DFT results

crystal & space group & case & theory & remark & result \\
\hline
Sc adatom on (100)-oriented L12 Al3Sc with a mixed Al/Sc outermost layer & - & ideal cut, lowest-energy termination & DFT-r2SCAN & not checked against measurements; uses lower magnetic states in which it wasn't relaxed & effective formation energy (against the bulk, stoichiometric crystal at 300 °C) 2.59 eV \\
Os-Al compound OsAl & #221 & point defect Os_i & DFT-r2SCAN & not checked against measurements; uses lower magnetic states in which it wasn't relaxed & effective formation energy (stoichiometric crystal at 300 °C) 6.28 eV \\
Ru-Al compound Ru2Al3 & #139 & point defect Al_i & DFT-r2SCAN & not checked against measurements; uses lower magnetic states in which it wasn't relaxed & effective formation energy (stoichiometric crystal at 300 °C) 5.29 eV \\
Au-Al compound AuAl & #11 & Au on Al's site paired with one Al vacancy, cell with β = 92° & DFT-r2SCAN & this method missed its lab check on diffusion in compounds & effective formation energy (stoichiometric crystal at 300 °C) 1.78 eV \\
vacancy on the Rh sublattice at the Rh/Si-terminated (100) facet of RhSi (B20) & - & ideal cut, lowest-energy termination & DFT-PBEsol & not checked against measurements & effective formation energy (against the bulk, stoichiometric crystal at 300 °C) 1.11 eV \\
ScSi & Cmcm & Sc vacancy & RPBE & the same calculation in r2SCAN missed its lab check on diffusion in compounds & effective formation energy (stoichiometric crystal at 300 °C) 1.94 eV \\
zirconium monovacancy on the mixed silicon–zirconium termination of CrB-type ZrSi(111) & - & ideal cut, lowest-energy termination & DFT-PBEsol & not checked against measurements & effective formation energy (against the bulk, stoichiometric crystal at 300 °C) 1.27 eV \\
W adatom on Si-terminated W5Si3-type W5Si3(101) & - & top atoms shifted to the lowest form found in the cut's own cell & DFT-PBEsol & not checked against measurements; its lowest form is W on Si's site plus Si adatom & effective formation energy (against the bulk, stoichiometric crystal at 300 °C) 0.46 eV \\